Ba2SnTiO6 in P4/mmm, +3% shear strain between [100] and [001]
functional: optB88-vdW
direction-averaged hole mass mh (harmonic mean): 1.139 m_e